CaPbSeO₆ (space group P312, trigonal) | GGA-PBEsol | G_H 44.42 GPa | aggregate Young's modulus Y (VRH) 115.8 GPa | elastic tensor component C11 214.3 GPa | elastic tensor component C12 115.9 GPa | elastic tensor component C13 49.70 GPa
SnHg₂STe₂ (space group P3̄m1, trigonal) | PET-OMat-S (machine-learned potential) | G_H 9.13 GPa | aggregate Young's modulus Y (VRH) 25.68 GPa | elastic tensor component C11 62.38 GPa | elastic tensor component C12 39.50 GPa | elastic tensor component C13 38.68 GPa | elastic tensor component C33 56.86 GPa
Pb3GeSe4 (space group R-3m) | GFN1-xTB (tight binding) | G_H 44.93 GPa | aggregate Young's modulus Y (VRH) 116.8 GPa | elastic tensor component C11 159.5 GPa | elastic tensor component C12 49.34 GPa | elastic tensor component C13 85.66 GPa | elastic tensor component C33 113.5 GPa
NiNa₂CuO₄ (space group P2/m, monoclinic) | PET-OMat-S (machine-learned potential) | G_H 48.23 GPa | aggregate Young's modulus Y (VRH) 125.4 GPa | ν (Hill average) 0.300 | longitudinal wave speed c_L in a polycrystal 6.093 km s⁻¹ | polycrystalline transverse sound velocity 3.256 km s⁻¹ | Debye temperature from elastic constants 493.0 K
RbLiRhF₆ (space group P312, trigonal) | GGA-PBEsol | G_H 11.26 GPa | aggregate Young's modulus Y (VRH) 29.63 GPa | elastic tensor component C11 42.15 GPa | elastic tensor component C12 20.00 GPa | elastic tensor component C13 18.35 GPa | elastic tensor component C33 43.88 GPa
KCaHgSb (space group P4̄3m, cubic) | PET-OMat-S+D3(BJ) (machine-learned potential) | G_H 21.02 GPa | aggregate Young's modulus Y (VRH) 50.17 GPa | elastic tensor component C11 56.04 GPa | elastic tensor component C12 12.88 GPa | elastic tensor component C44 20.66 GPa | ν (Hill average) 0.193
ordered Li₀.₅Na₀.₅BiSe₂ (space group P2/m, monoclinic) | r²SCAN | G_H 24.17 GPa | aggregate Young's modulus Y (VRH) 60.26 GPa | ν (Hill average) 0.246 | longitudinal wave speed c_L in a polycrystal 3.412 km s⁻¹ | polycrystalline transverse sound velocity 1.979 km s⁻¹
Sr₄MgSe₅ (space group I4/mmm, tetragonal) | MACE-MPA-0 (machine-learned potential) | G_H 29.07 GPa | aggregate Young's modulus Y (VRH) 71.86 GPa | elastic tensor component C11 82.15 GPa | elastic tensor component C12 32.66 GPa | elastic tensor component C13 20.21 GPa | elastic tensor component C33 98.06 GPa
CsRbSrH₄ (space group Cmcm, orthorhombic), lattice parameters set to CsRbCaH₄ values | GGA-PBEsol | G_H 12.30 GPa | aggregate Young's modulus Y (VRH) 31.79 GPa | ν (Hill average) 0.292 | longitudinal wave speed c_L in a polycrystal 3.497 km s⁻¹ | polycrystalline transverse sound velocity 1.894 km s⁻¹
antifluorite Li₂S (space group Fm3̄m, cubic) | PET-OMat-S (machine-learned potential) | G_H 32.71 GPa | aggregate Young's modulus Y (VRH) 77.34 GPa | elastic tensor component C11 84.32 GPa | elastic tensor component C12 18.69 GPa | elastic tensor component C44 32.64 GPa | ν (Hill average) 0.182
Hf2Mn (space group C2/m) | PET-OMat-S (machine-learned potential) | G_H 41.72 GPa | aggregate Young's modulus Y (VRH) 112.4 GPa | ν (Hill average) 0.347 | longitudinal wave speed c_L in a polycrystal 3.772 km s⁻¹ | polycrystalline transverse sound velocity 1.827 km s⁻¹ | Debye temperature from elastic constants 232.2 K
ordered PdCoSi₀.₇₅Ge₀.₂₅ (space group I4mm, tetragonal) | PET-OMat-S (machine-learned potential) | G_H 55.95 GPa | aggregate Young's modulus Y (VRH) 151.4 GPa | elastic tensor component C11 264.8 GPa | elastic tensor component C12 75.09 GPa | elastic tensor component C13 154.9 GPa | elastic tensor component C33 276.2 GPa